Computed values

We ran DFT-r2SCAN on the (130) surface plane of GaHf4N2 (Cmcm) and found that its work function is 3.75 eV.
When SnHgRb2Te4 (I-42m) (temperature: 600, bands: hse06, carriers: electrons, doping: 19) is calculated with AMSET without the carriers' screening of phonons (r²SCAN's bands fitted to HSE06's, with spin-orbit coupling), the mobility of electrons at 600 K by AMSET is 29 cm²/(V s), the mobility of electrons at 600 K by AMSET along the second-best axis is 28 cm²/(V s), the share of polar phonons in the pure crystal's scattering of electrons at 600 K is 98 %, the rate at which polar phonons scatter electrons in the pure crystal at 600 K is 168.6 per ps, the mobility with 10¹⁹ electrons per cm³ at 600 K by AMSET is 26 cm²/(V s) and the conductivity with 10¹⁹ electrons per cm³ at 600 K by AMSET is 41 S/cm.
We ran DFT (HSE06) on V2ZrO6 (Cm) (start: HSE06) and found that its band gap of the HSE06 run from which G0W0 starts is 1.91 eV.
When NiMoTi3 (Cmcm) is calculated with DFT-r2SCAN, the volume is 14.9 Å³ per atom.
We ran r²SCAN+rVV10 on Be3Ni2Zr (P6/mmm) and found that its ratio of the second-greatest to the greatest of the three principal plasma energies is 0.57, its share of sunlight that a flat surface absorbs is 36 %, its transmittance of daylight through a film 10 nm thick is 30 %, its plasmonic quality −ε1/ε2 at 633 nm is 0.48, its reflectance at 633 nm is 60 % and its contrast of the reflectance between polarisations at 633 nm is 14 points.
When InRh2As (P21/c) is calculated with r²SCAN+rVV10, the net magnetic moment is 0.00 μB per atom.
When PdV (P4/mmm) is calculated with DFT-PBEsol, the shear modulus is 108 GPa and the Young's modulus is 279 GPa.
We ran DFT-HSE06 on AlGaCdSe4 (I-4) and found that its volume is 26.3 Å³ per atom.
When Ni3Zn5 (Cmmm) is calculated with DFT-r2SCAN, the shear modulus is 39 GPa and the Young's modulus is 108 GPa.
When the (110) surface plane of Al2Ni (Fm-3m) (spin polarisation off) is calculated with DFT-r2SCAN, the surface energy is 1.64 J/m².
When TiAsTe (Immm) is calculated with r²SCAN+rVV10, the net magnetic moment is 0.00 μB per atom.
We ran Boltzmann equation in r²SCAN, with O's mass set to 21 on Zr8O2N3 (R-3m) (temperature: 300, mass of: O, mass: 21.0) (remark: without scattering by electrons; metallic, and in good metals electrons carry most of the heat; the lattice part leaves out scattering by electrons, so may be too high) and found that its mean lattice thermal conductivity at 300 K by the Boltzmann equation in r2SCAN, with one element's mass changed is 15.70 W/(m K), its lattice thermal conductivity in its best direction at 300 K by the Boltzmann equation in r2SCAN, with one element's mass changed is 17.94 W/(m K), its lattice thermal conductivity in its worst direction at 300 K by the Boltzmann equation in r2SCAN, with one element's mass changed is 11.24 W/(m K), its ratio of the best direction's lattice thermal conductivity to the worst's at 300 K by the Boltzmann equation in r2SCAN, with one element's mass changed is 1.60, its mean lattice thermal conductivity with one isotope of each element at 300 K by the Boltzmann equation in r2SCAN, with one element's mass changed is 16.69 W/(m K) and its lattice thermal conductivity along a at 300 K by the Boltzmann equation in r2SCAN, with one element's mass changed is 17.94 W/(m K).
When CdLu2O4 (Fd-3m) is calculated with Boltzmann equation in r²SCAN, the ratio of the best direction's lattice thermal conductivity to the worst's at 300 K by the Boltzmann equation in r2SCAN is 1.00, the lattice thermal conductivity in its worst direction at 300 K by the Boltzmann equation in r2SCAN is 12.14 W/(m K), the mean width of the phonons, as a share of their frequency, in r2SCAN at 300 K is 1.9 % and the mean lattice thermal conductivity at 300 K by the Boltzmann equation in r2SCAN is 12.14 W/(m K).
When ScLu3O6 (R-3) is calculated with DFT-r2SCAN, the lattice thermal conductivity along a at 300 K by the Boltzmann equation in r2SCAN is 13.59 W/(m K), the lattice thermal conductivity along b at 300 K by the Boltzmann equation in r2SCAN is 13.59 W/(m K), the lattice thermal conductivity along c at 300 K by the Boltzmann equation in r2SCAN is 11.92 W/(m K), the free path beyond which half of the heat is carried at 300 K by the Boltzmann equation in r2SCAN is 135.0 nm, the mean lattice thermal conductivity with one isotope of each element at 300 K by the Boltzmann equation in r2SCAN is 13.03 W/(m K) and the share of the heat-carrying phonons' scattering that is by four-phonon collisions at 300 K by the Boltzmann equation in r2SCAN is 2.7 %.
We ran DFT-r2SCAN on Hf2CoAl8 (P4/mmm) and found that its spin polarisation of the current, negative for the minority spin is 0.00 %, its lowest plasma frequency of any direction is 2.25 eV, its highest plasma frequency of any direction is 5.23 eV, its resistivity times mean free path is 17.0 10⁻¹⁶ Ω m², its resistivity times mean free path, along the best axis is 12.7 10⁻¹⁶ Ω m² and its resistivity times mean free path, along the worst axis is 51.1 10⁻¹⁶ Ω m².
When ZrCa2O4 (Pbam) is calculated with DFT-HSE06, the theoretical least direct gap is 5.47 eV and the theoretical band gap with spin-orbit coupling is 5.47 eV.
We ran DFT-r2SCAN on tetragonal Mo5Si3 and found that its width of the hyperbolic range of photon energy is 0.00 eV, its chroma C* is 4, its lightness L* is 78, its redness a* is 2, its yellowness b* is -3 and its least plasma energy over polarisations is 3.27 eV.
When AgBa2TeO6 (I4/m) is calculated with DFT-r2SCAN, the largest atomic moment is 0.41 μB, the magnetisation is 0.00 T and the lead of parallel spins over the best other order is -11 meV per magnetic atom.
When RuRe3Y2 (P63/mmc) is calculated with DFT-r2SCAN, the formation energy is -0.26 eV per atom.
We ran Boltzmann equation in r²SCAN on GaAgTe2 (I-42d) and found that its share of the lattice thermal conductivity that is tunnelling between modes at 300 K by the Boltzmann equation in r2SCAN is 5.01 %, its ratio of the best direction's lattice thermal conductivity to the worst's at 300 K by the Boltzmann equation in r2SCAN is 1.02, its lattice thermal conductivity in its worst direction at 300 K by the Boltzmann equation in r2SCAN is 1.69 W/(m K), its mean width of the phonons, as a share of their frequency, in r2SCAN at 300 K is 3.1 % and its mean lattice thermal conductivity at 300 K by the Boltzmann equation in r2SCAN is 1.70 W/(m K). In the lab, it shows a thermal conductivity of 1 W/(m K) (chalcopyrite, 300 K).
We ran HSEsol on Cd4SeS3 (Pmn21) and found that its net magnetic moment is 0.00 μB per atom.
We ran Boltzmann equation in r²SCAN on wurtz-kesterite ZnAg2SiS4 and found that its share of the lattice thermal conductivity that is tunnelling between modes at 300 K by the Boltzmann equation in r2SCAN is 20.97 %, its ratio of the best direction's lattice thermal conductivity to the worst's at 300 K by the Boltzmann equation in r2SCAN is 1.10, its lattice thermal conductivity in its worst direction at 300 K by the Boltzmann equation in r2SCAN is 0.59 W/(m K), its mean width of the phonons, as a share of their frequency, at 300 K by the Boltzmann equation in r2SCAN is 4.20 % and its mean lattice thermal conductivity at 300 K by the Boltzmann equation in r2SCAN is 0.61 W/(m K).
When MnCd3Te4 (I-42m) (temperature: 300) is calculated with DFT-PBEsol, the share of the heat-carrying phonons' scattering that is by four-phonon collisions at 300 K by the Boltzmann equation in PBEsol is 32.3 % and the free path beyond which half of the heat is carried at 300 K by the Boltzmann equation in PBEsol is 192.0 nm.
When Al3LuC3 (Pbca) is calculated with DFT-HSE06, the theoretical band gap is 0.73 eV.
We ran r²SCAN+rVV10 on the (210) surface of TiSn4O10 (P-421m) and found that its surface energy is 1.73 J/m².
We ran r²SCAN with independent particles and HSE06's gap, at 589 nm on SrCaYBiO6 (P21) and found that its birefringence at 589 nm, if that lies below the direct gap is 0.015 and its refractive index at 589 nm, if that lies below the direct gap is 2.03.
We ran r²SCANh on MgZn3Se4 (I-42m) and found that its theoretical least direct gap is 2.78 eV, its theoretical band gap with spin-orbit coupling is 2.65 eV, its density is 4.72 g/cm³ and its energy above competing phases is 11 meV/atom.
We ran r²SCAN, harmonic on Y3Te2Se2 (C2/m) (element: Y) and found that its root-mean-square displacement of Y along one axis at 298 K by r2SCAN is 0.094 Å.
When TiMnSe4 (P2/m) is calculated with DFT-HSE06, the theoretical band gap is 0.00 eV.
When InHg2AgTe4 (I-42m) (temperature: 300) is calculated with DFT-HSE06, the lattice thermal conductivity in its best direction at 300 K by the Boltzmann equation in HSE06 is 1.35 W/(m K), the mean lattice thermal conductivity with one isotope of each element at 300 K by the Boltzmann equation in HSE06 is 1.32 W/(m K), the share of the heat-carrying phonons' scattering that is by four-phonon collisions at 300 K by the Boltzmann equation in HSE06 is 34.0 %, the free path beyond which half of the heat is carried at 300 K by the Boltzmann equation in HSE06 is 85.8 nm, the lattice thermal conductivity along a at 300 K by the Boltzmann equation in HSE06 is 1.35 W/(m K) and the lattice thermal conductivity along b at 300 K by the Boltzmann equation in HSE06 is 1.35 W/(m K).
When Cu2AgPS4 (Pmn21) is calculated with DFT-r2SCAN, the density is 4.45 g/cm³, the energy above competing phases is -2 meV/atom and the cohesive energy is 3.56 eV/atom.
When Zr3AsTe3 (P21/m) is calculated with Meep, on r²SCAN+rVV10, the contrast of the mask's dense lines is 94.0 % and the mask's difference in best focus between two pitches is 7.4 nm.